Simulation summary

* delafossite YCuO2 (R-3m, rhombohedral), P at the O position, on 1 of 26 sublattice sites: LDA (remark: doubtful: it includes the strain energy of another functional's geometry) ΔE_sub 6.34 eV